DFT results

Formula, System, Method, Remark, Result
surface reaction HCOOH_ads → HCO_ads + OH_ads on Mo(110) with an O precoverage of 10.7 × 10¹⁴ atoms/cm², supercell area of 1.12 nm², RPBE//rev-vdW-DF2, "the layer rearranges into a lower form than its reference; the layer has a lower arrangement that the search missed; the barrier may be far too high, as the path may not begin at the reactant's lowest pose; counts from the reactant's rearranged layer; the top may be too high, as its layer is in a higher form than the reactant's", forward activation barrier from the adsorbed reactant 1.16 eV
F-43m InP host with sulfur incorporated at 3.7% of the phosphorus lattice positions (7.3×10²⁰ cm⁻³), "without spin-orbit coupling, r2SCAN+rVV10 cell size and shape kept as before doping, periodically spaced neutral dopants", r²SCAN, not checked against measurements, folding-corrected band slope dE/dk at the Fermi surface relative to the undoped band's 0.96; spectral weight of the band crossing EF after unfolding 95 %; S-projected weight of the band at EF 4.4 %; wavefunction weight of the undoped band on the replaced atom at kF 1.4 %
gaseous dioxane, "name: 1,4-dioxane", binary-encounter-Bethe (BEB) theory on Hartree-Fock orbitals with an ωB97M-V threshold, not checked against measurements, total EI cross section (70 eV) 12.2 Å²; total EI cross section (100 eV) 12.3 Å²; total EI cross section (200 eV) 10.2 Å²; total EI cross section (500 eV) 6.19 Å²; total EI cross section (1000 eV) 3.80 Å²
dissociation of adsorbed WCl6 into adsorbed WCl5 and Cl on W(110), -, harmonic transition-state theory on RPBE//rev-vdW-DF2, it probably has a faster way to split, "base-10 logarithm of the forward reaction rate constant in s⁻¹ at 200 °C 13.0; base-10 logarithm of the forward reaction rate constant in s⁻¹ at 300 °C 13.1; base-10 logarithm of the forward reaction rate constant in s⁻¹ at 400 °C 13.0; log₁₀(k_−1/s⁻¹), reverse step, per site with θ = 1 for each reacting adsorbate, T = 300 °C -14.2; log10 of the reaction probability per incident gas molecule at 300 °C 0.0"
180° polarization domain wall on (10-10) in wurtzite-structure Al0.574Mg0.213Hf0.213N, "inversion domain boundary of zigzag IDB* type, one randomly generated alloy arrangement with 216 sites", r2SCAN+rVV10, -, mean bond length dav of Al away from the domain wall 1.912 Å; mean bond length dav of Mg away from the domain wall 2.084 Å; mean bond length dav of Hf away from the domain wall 2.063 Å; ⟨d(Al)⟩ at the DW 1.909 Å; ⟨d(Mg)⟩ at the DW 2.091 Å; ⟨d(Hf)⟩ at the DW 2.048 Å
one Cl atom replacing one O atom in amorphous In-Ga-Zn oxide (In:Ga:Zn atomic ratio 1:3:6), "at an O site originally bonded to In at 2.12 Å, Zn at 2.15 Å, In at 2.29 Å, In at 2.41 Å, Fermi level at the conduction band minimum, against ½Cl2 and ½O2", DD-PBE0, a learned potential made the glass; not checked against measurements; one site in one model; includes a lasting rearrangement of the glass, charged-state formation energy (q = +1) 1.12 eV
free-standing rutile (P42/mnm) GeO2(101) slab with 6 cation layers, "2×1 surface unit cell, area 46 Å², NH3 adsorbed on both sides, 1 on each", one-shot HSE06 on r2SCAN+rVV10 orbitals and geometries, not checked against measurements, "surface energy γ (mean of both faces, relative to the crystal and free NH3 at 0 K) 1.12 J/m2; energy relative to bulk rutile (P42/mnm) and isolated NH3 at 0 K 270.4 meV per cation; integral adsorption energy per NH3, starting from the uncovered film (negative for exothermic uptake) -1.388 eV"
gaseous Ti(NH2), name: amidotitanium, CCSD(T)//ωB97X-D3(BJ), not checked against measurements, vertical ionization energy 6.30 eV; adiabatic ionisation energy 6.29 eV; vertical electron affinity 0.81 eV; adiabatic electron affinity 0.86 eV; VDE (anion) 0.86 eV